Formula & Symmetry & System & Method & Mean distance to the nearest neighbour [Å] & Distance between the film's outermost nuclei [Å] & Shortest distance between two atoms [Å] \\
\hline
AlZr$_{2}$N & P6$_{3}$/mmc & (10-10) facet, 8.5 Å film & PBE & 2.375 & 7.103 & 2.199 \\